Computed values

TASK gives an O vacancy near the interface of amorphous Al2O3 on single-layer WSe2 (2.5 Å into the amorphous Al2O3 from interface 2, at a site bonded to 3 Al) (remark: one site in one model; not converged with the cell's size; a lower structure may be missing; the same calculation in HSE06 missed its lab check) a transition level above valence band of monolayer WSe2 (+2/0) of 0.40 eV. r2SCAN+rVV10 gives an O vacancy near the interface of amorphous HfO2 on monolayer WSe2 (4.6 Å into the amorphous HfO2 from interface 1, at a site bonded to 4 Hf) (remark: one site in one model; one charge is only metastable; a lower structure may be missing; the same calculation in HSE06 missed its lab check) a transition level above valence band of monolayer WSe2 (+2/+1) of 1.68 eV and a transition level above valence band of monolayer WSe2 (+2/0) of 1.50 eV.